Calculated properties

Formula	Space group	Case	Theory	Remark	Electron affinity [eV]	experiment
PbSbS2Br	C2/m	(100) surface, 13.7 Å film	WC	-	4.17	-
monoclinic InAlPAs	Pm, no. 6	(010) face, d$_{slab}$ = 10.2 Å	DFT (PBE)	-	4.25	-
orthorhombic HfSnS$_4$	Imma, no. 74	(110) face, d$_{slab}$ = 10.3 Å	r2SCAN meta-GGA	-	5.03	-
monoclinic InSb$_3$Te$_6$	Cm, no. 8	2D slab, 2L	DFT (PBE)	doubtful	4.51	-
tetragonal LaSi$_2$NbO$_8$	I-4m2, no. 119	(100) face, d$_{slab}$ = 6.9 Å	DFT (PBEsol)	-	4.62	-
rhombohedral CdZnSSe	R3m, no. 160	(11-20) face, d$_{slab}$ = 6.0 Å	PBE+D3(BJ)	-	3.84	-
CaMgF4	Cmmm	(010) surface, 10.7 Å film	DFT (PBE)	-	2.35	-
trigonal ordered Mg$_{0.5}$Zn$_{0.5}$O	P3m1, no. 156	(11-20) face, d$_{slab}$ = 8.2 Å	revPBE	-	3.40	-
hexagonal hafnium diselenide	P6$_3$/mmc, no. 194	2D slab, number of layers: 1	DFT-LDA	-	5.78	-
wurtzite cadmium sulfide	P6$_3$mc, no. 186	(10-10) face, d$_{slab}$ = 10.9 Å	r2SCAN meta-GGA	-	4.37	CdS (P63mc): electron affinity = 4.5 eV
orthorhombic LaScAl$_2$O$_6$	Imm2, no. 44	(100) face, d$_{slab}$ = 5.3 Å	DFT-LDA	doubtful: the cells may differ in a second way, such as a distortion that only some of them made, so their differences needn't come from the stated change	2.15	-
orthorhombic Pb$_3$Se$_2$Te	Immm, no. 71	(100) face, d$_{slab}$ = 8.9 Å	DFT (PBE)	-	3.78	-